Computed values

unsupported 6-cation-layer ZrO2 (100) slab cleaved from the antipolar Pbca phase, Miller indices referred to a 10.1 × 5.3 × 5.1 Å cell, under -1.5% biaxial strain, clean surfaces
functional: r2SCAN+rVV10
remark: not checked against measurements
mean cation Bader charge in cation layer 1 (counted from the surface, mean of both faces): 2.59 e
mean cation Bader charge in cation layer 2 (counted from the surface, mean of both faces): 2.67 e
mean cation Bader charge in cation layer 3 (counted from the surface, mean of both faces): 2.68 e